Computed values

Within r2SCAN, trigonal InAl5As3Sb3 [#156] is found to have a hole mass (harmonic mean over directions) of 0.234 m_e, a shear modulus (Hill average) of 34.95 GPa, a Young's modulus (Hill average) of 88.10 GPa, an elastic constant C11 of 113.0 GPa and an elastic constant C12 of 37.35 GPa.